Computed values

formula, symmetry, system, functional, remark, result
orthorhombic intermetallic NbW9, Cmmm, (511) surface plane, r2SCAN, -, surface energy per unit area 3.4 J/m2
P-4m2 AlInAs2(001) [zincblende (100)] on P4/nmm PrOBr(001), -, -, r²SCAN+rVV10 with HSE06 band edges, 4f levels left out, VBO (film − the substrate) 3.04 eV; CBO (film − the substrate) -0.937 eV